Computed values

Within LAK on r2SCAN geometries, an O atom (bonded to 1 In, 1 Ga and 1 Zn at 1.88 to 2.09 Å) in melt-quenched amorphous InGaZnO4 (quench rate 3 K/ps) (undefected host, quenched structure no. 3) (remark: such values missed their lab check; a learned potential made the glass) is found to have a ¹⁷O quadrupolar coupling constant C_Q of 3.94 MHz.